Computed values

AM05 gives ScAlN2 [P-4m2, #115] (biaxially strained by -1% in the (110) plane) an energy relative to the unstrained structure of 1.342 meV/atom and an avg. in-plane stress (+ = tension) of -1.667 GPa.
r2SCAN+D3(BJ)-ATM predicts that Hf3SnO8 [I-42m, #121] (biaxially strained by +1.2% in the (001) plane) has an energy relative to the unstrained structure of 5.473 meV/atom and an avg. in-plane stress (+ = tension) of 6.444 GPa.
rev-vdW-DF2 predicts that CsAlS2 [C2/c] (+0.8% uniaxial strain along [010]) has an energy relative to the unstrained structure of 0.122 meV/atom and a stress along the uniaxial loading direction (positive for tension) of 0.163 GPa.
r2SCAN+D3(BJ) gives Ga2SeS [P3m1, #156] ([1-100] axis strained uniaxially by +1%) an energy relative to the unstrained structure of 0.733 meV/atom and a stress along the uniaxial loading direction (positive for tension) of 1.013 GPa.